Calculated properties

Calculations on neutral V(O) in a sheet of nickel(IV) oxide (-1.5% in-plane biaxial strain, 36-atom supercell) with DFT-PBEsol (remark: doubtful) yield a valence band maximum below the vacuum level of 7.85 eV.
With DFT-PBEsol, we obtain for a (110) slab of RuCoNiAl intermetallic (space group F-43m) (d_slab = 6.1 Å) a density of states N(E) averaged over approximately EF ± 0.2 eV of 1.536 states/eV per atom, a degree of spin polarisation around EF of -20.54 % and a maximum site-projected spin moment of 1.433 μB.
With AM05, we obtain for a neutral Si-on-Co antisite in fluorite-type CoSi2 (space group Fm-3m) (24-atom cell, Si-rich) (remark: doubtful: it includes the strain energy of another functional's geometry) an E_form of 0.46 eV.
Calculations on the (11-20) surface of CdCrSe2 (space group R3m) (6.2 Å film) with PET-OMat-S (machine-learned potential) yield a γ_surf of 0.33 J/m2.
Calculations on a freestanding sheet of titanium tin sulfide (TiSn2S6) (space group C2/m) (2L) with PBE+D3(BJ) yield an electron affinity of 5.86 eV.
Calculations on neutral V(Al) (site 1 of 2) in gallium aluminum antimonide (GaAl2Sb3) (space group P3m1) (supercell size: 24 atoms) with PBEsol+D3(BJ) yield a calculated largest energy gap near the Fermi level of 0.329 eV and a calculated electronic gap between occupied and empty levels of 0.000 eV.
Calculations on Ge5Si (100) (space group Imm2) (H-terminated 8.1 Å slab) with DFT (LDA) yield a valence band maximum below the vacuum level of 4.14 eV.
Calculations on the (100) surface of Co2NiCu (space group I4/mmm) (6.9 Å film) with DFT-PBE yield a density of states N(E) averaged over approximately EF ± 0.2 eV of 1.302 states/eV per atom, a degree of spin polarisation around EF of -72.28 % and a maximum site-projected spin moment of 1.831 μB.